crystal & system & functional & remark & ΔE for moving the solute from its most stable bulk Rh site to the segregation site (negative = downhill) [eV] \\
\hline
Zn diffusion along the Σ11 symmetric tilt grain boundary of fcc Rh with boundary plane (113) and tilt axis [1$\bar{1}$0] & - & RPBE & the same calculation in r2SCAN missed its lab check & -0.13 \\
P diffusion along the coincidence interface of Rh(111) with Ti-terminated TiN(111) & matched at 16:13 surface cells, rotated by 13.9°, TiN strained by -0.4% and -0.4% & PBEsol & the same calculation in r2SCAN missed its lab check; an idealized interface; may depend on the cell's width & -0.64 \\